Simulation summary

## YScInN3 (C2/m), at 16 GPa
DFT (r2SCAN) results
lattice constant a: 10.18 Å
lattice constant b: 4.604 Å
lattice constant c: 6.524 Å
density: 6.666 g/cm³
mean distance to the nearest neighbour: 2.244 Å
shortest distance from Sc to its first shell of neighbours: 2.201 Å

## Cl₆Mg₂Zn (C2/m)
PBE+D3(BJ) results
lattice constant a: 6.221 Å
lattice constant b: 10.78 Å
lattice constant c: 6.203 Å
density: 2.768 g/cm³
mean distance to the nearest neighbour: 2.480 Å
β of the conventional cell: 109.5 °